Simulation summary

* N dangling bond (backed by two Si) near the interface of Si₃N₄ on the polar faces of GaN, 1.8 Å into the amorphous Si3N4 from interface 2, the N face, (000-1), of GaN against Si3N4, total charge 0, reaction: among the atoms of N• + H2, a step that breaks N-H and N-H and forms N-H: LC-ωPBE (remark: one path at one site in one model; a more direct path may be much lower; an end point may not be fully relaxed; more than one step, with one saddle converged; the products have a lower arrangement; not checked against measurements) barrier height for the reverse reaction 0.19 eV
* clean Si(001)-2×1, reaction GeH4(g) → GeH3* + H* (dissociative adsorption) at neighbouring atoms of two dimers in one row (bare Si and bare Si), 2.36 nm² cell: r2SCAN+rVV10 (remark: this method missed its lab check on barriers; other bonds change too; the product isn't quite the equation's) activation energy for the back reaction 1.71 eV
* an N dangling bond (backed by two Si) near the interface of Si3N4 on the polar faces of Al0.25Ga0.75N, 5.5 Å into the amorphous Si3N4 from interface 1, the metal face, (0001), of Al0.25Ga0.75N against Si3N4, total charge 0, reaction: N• + H2 → N-H + H: LC-ωPBE (remark: one path at one site in one model; an end point may not be fully relaxed; more than one step, with one saddle converged; the path dips below its end; not checked against measurements) barrier height for the reverse reaction 1.26 eV
* Si dangling bond with two Si and one O back bonds near the interface of Si(001) with a HfO₂/SiO₂ stack, 0.6 Å into the Si from interface 1, the upper (001) face of Si against SiO2, total charge 0, reaction: Si• + NH3 → Si-NH2 + H: LC-ωPBE (remark: one path at one site in one model; the bonds that change differ from those named; the released atom ends up bonded, not free; may include a change elsewhere in the stack; the products have a lower arrangement; not checked against measurements) barrier height for the reverse reaction 1.14 eV
* α-cristobalite SiO2(101) with 4.9 F per nm², etch step (*O)SiF3 + HF(g) + H2O(g) → *OH + H2O(g) + SiF4(g) (HF breaking the last Si-O back bond, with H2O as the proton's relay; once the site has reacted with 2 HF), 1.63 nm² cell: HSE06-D3(BJ)//r2SCAN+rVV10 with a ωB97M-V cluster correction (remark: r2SCAN+rVV10 missed its lab check on barriers; a higher saddle may lie on the way; the saddle covers only a later part of the step; the saddle covers only part of the step) energy barrier for the back reaction from the adsorbed product complex 0.74 eV
* clean GaN(101̄0), etch step *GaCl + Cl2(g) → *GaCl-Cl + Cl (on 1 N) (Cl2 splitting its Cl-Cl bond; once the site has reacted with 1 Cl2), 0.99 nm² cell: HSE06-D3(BJ)//r2SCAN+rVV10 (remark: not checked against measurements; a barrierless path may exist; a higher saddle may lie on the way; a lower path may exist; other bonds change too; the product is barely a minimum; the product isn't quite the equation's; the saddle covers only a later part of the step; the saddle covers only part of the step) energy barrier for the back reaction 0.05 eV
* GaAs(110), with one OH on each top Ga and one H on each top As, etch step *Ga + *AsH2 + HCl(g) → *Ga-Cl + AsH3(g) (HCl turning AsH2 into AsH3; once the site has reacted with 1 HCl), 1.35 nm² cell: r2SCAN+rVV10 (remark: not checked against measurements; a barrierless path may exist; a higher saddle may lie on the way; a lower path may exist; a surface atom is also pulled from its site; the saddle covers only a later part of the step; the saddle covers only part of the step; the surface is metastable, as it has a lower form) energy barrier of the back reaction from the adsorbed products 0.12 eV
* silicon dangling bond back-bonded to one oxygen and two germanium atoms near the interface of HfO₂/SiO₂ on Si₀.₇₅Ge₀.₂₅(001) biaxially strained to match silicon, 0.4 Å into the Si0.75Ge0.25 from interface 4, the lower (001) face of Si0.75Ge0.25 against SiO2, total charge 0, reaction: Si-H + NH3 → Si-NH2 + H2: HSE06 (remark: one path at one site in one model; the products have a lower arrangement; not checked against measurements) barrier height for the reverse reaction 1.33 eV